Simulation summary

DFT-r2SCAN gives a Ga atom (bonded to 4 O; 3.63 Å from the defect) at interstitial H (charge -1; as a hydroxyl; nearest metals Zn at 2.3 Å, In at 2.4 Å, Zn at 2.4 Å, Zn at 2.5 Å and Zn at 2.8 Å) in InGaZnO₄ (amorphous) (remark: such values missed their lab check; a learned potential made the glass; it may ionize in a larger cell; metals trap two of the electrons, and in HSE06 such forms are almost never as stable as charge +1; includes a lasting rearrangement of the glass) a quadrupole interaction constant C_Q of the ⁷¹Ga nucleus of -11.0 MHz and a quadrupole asymmetry parameter η of 0.56.